| crystal | space group | case | lab value | method | remark | result |
|---|---|---|---|---|---|---|
| rhombohedral ZnHgCd$_2$S$_4$ | R3m | - | - | r²SCAN | - | mean electron mass 0.13 m_e |
| TiNbRu4Al2 | Pmm2 | - | - | r²SCAN | - | volume 14.6 Å³/atom |
| monoclinic LiNaH$_4$O$_2$BrI | Pm | pressure: 4 GPa | - | DD-r2SCANH | - | calculated band gap 6.85 eV |
| orthorhombic SnCa$_2$Se$_2$S | Imm2 | (001) in-plane biaxial strain of +2.25% | - | rSCAN | - | energy relative to the unstrained cell 8.120 meV/atom; mean in-plane stress, positive in tension 2.221 GPa |
| cubic Sc$_3$CdN | Pm$\bar{3}$m | - | - | GGA-PBEsol | - | lowest optical phonon at the zone centre (negative if imaginary) 140.0 cm⁻¹ |
| tetragonal Hf$_4$CN | I$\bar{4}$m2 | - | - | WC | doubtful: it includes the strain energy of another functional's geometry | energy of formation -1.10 eV/atom |
| Ca2SrZr2O7 | I4/mmm | - | - | r2SCAN+D3(BJ) | - | energy of formation -3.47 eV/atom |
| trigonal calcium nitride hydride | P$\bar{3}$m1 | - | - | HSE | without LO-TO splitting | top optical phonon 777 cm-1 |
| tetragonal ZnAgCaSi$_2$ | I$\bar{4}$m2 | - | - | mBEEF | - | volume 18.4 Å³/atom |
| Ga3N2As | P63mc | - | - | r²SCAN | without LO-TO splitting | top optical phonon 637 cm-1 |
| tetragonal W$_5$V$_3$ | P4/mmm | - | - | MACE-MPA-0 (machine-learned potential) | - | energy of formation -0.09 eV/atom |
| Ba2SrRuO6 | I4/m | -1.5% biaxial strain in the (001) plane | - | SOGGA11 | not the ground state | volume 15.9 Å³/atom |
| WPt5 | R32 | - | - | r²SCAN | - | phonon-limited resistivity at 300 K 44.7 μΩ cm |
| orthorhombic CoMo$_2$B$_2$ | Immm | - | - | HISS | - | calculated band gap 0.00 eV |
| LuInOSe2 | P4/nmm | - | - | HSE | - | calculated band gap 1.43 eV |
| tetragonal Ag$_4$PtPd$_4$ | I4/mmm | uniaxially strained by -2% along [001] | - | GGA-PBEsol | - | density of states within about 0.2 eV of the Fermi level 0.512 states/eV per atom; energy relative to the unstrained cell 1.334 meV/atom; uniaxial stress, positive in tension -1.434 GPa |
| monoclinic Ga$_2$In$_2$S$_5$Se | C2 | - | - | SevenNet-l3i5 (machine-learned potential) | without LO-TO splitting | top optical phonon 318 cm-1 |
| rhombohedral HgZrSe$_2$ | R3m | - | - | GGA-PBEsol | - | bulk modulus 21 GPa |
| trigonal Hf$_2$NbSiC$_4$ | P3m1 | lattice fixed to that of NbTi$_2$SiC$_4$ | - | GGA-PBEsol | - | calculated band gap 0.00 eV |
| orthorhombic sodium tin bromide | Cmc2$_1$ | (010) in-plane biaxial strain of +1.5% | - | rVV10 | - | lowest optical phonon at the zone centre (negative if imaginary) 26.84 cm⁻¹ |
| monoclinic NbLaS$_4$ | C2/c | - | - | r²SCAN | - | calculated smallest direct gap 0.884 eV |
| zincblende gallium(III) nitride | - | [110], [001] shear strain component = +2.4% | unstrained GaN (zincblende, F-43m): band gap = 3.3 eV (0 K, direct) | BEEF-vdW | - | calculated smallest direct gap 1.493 eV |
| monoclinic Cd$_5$ZnS$_4$Se$_2$ | Cm | - | - | AM05 | - | volume 25.4 Å³/atom |
| wurtzite-kesterite silver zinc tin sulfide | - | - | - | HSE | - | volume 23.4 Å³/atom |
| cubic ZnNiPtHf | F$\bar{4}$3m | (111) in-plane biaxial strain of -1% | - | HSE | without LO-TO splitting | top optical phonon 174 cm-1 |
| orthorhombic NiCoSi$_2$ | Pmc2$_1$ | - | - | r2SCAN-L | - | calculated band gap 0.00 eV |
| tetragonal calcium fluoride | P4$_2$/mnm | - | - | GGA-PBEsol | - | energy relative to the fluorite structure 63.63 meV/atom |
| orthorhombic Sn$_4$S$_3$Se | Pmmm | - | - | r²SCAN | - | energy of formation -0.40 eV/atom |
| rhombohedral Mo$_3$N | R$\bar{3}$c | lattice fixed to that of Ti$_3$N | - | r²SCAN | - | resistivity from phonons at 300 K (in the basal plane) 60.94 μΩ cm; resistivity from phonons at 300 K (along c) 42.50 μΩ cm; electron-phonon coupling constant λ 0.968; electrons' mean free path at 300 K 1.985 nm |
| MgScNO | P4/mmm | - | - | HSE12s | - | calculated smallest direct gap 2.235 eV |
| tetragonal SrBaSbF | P4/nmm | - | - | EV93 | - | hole mass (harmonic mean over directions) 0.866 m_e |
| tetragonal EuLaPo$_2$ | P4/mmm | [001], [100] shear strain component = +0.75% | - | HSE | - | calculated band gap 0.00 eV |